Simulation summary

Q: What does GGA-PBE give for a (1 0 0)-oriented ordered PdGe0.5Si0.5 surface (Pmn21) (6.9 Å film)?
A: The work function φ is 4.33 eV.